hydroxylated (001) surface of anatase TiO₂ with 4.7 terminal OH groups per nm², surface Ti atom (bonded to 5 O, and to O of the adsorbate; 1.5 Å below the adsorbate-free surface's top heavy atom) beside the adsorbed product of the step O-TiBr3* + H2O → O-TiBr2(OH)* + HBr (earlier: TiBr4 binds at O-H and loses Br as HBr), coverage 0.78 per nm²
functional: HSE06 ΔSCF on r2SCAN+rVV10 geometries
remark: its lab check passed, but had no case like this; the real surface's full reconstruction is left out; the product may have lower forms; less sure, as electrons probably drifted into a level that the hole pulls down; less sure for a transition metal in a compound
core-level Ti 2p3/2 binding-energy shift (relative to the substrate's own line): 0.07 eV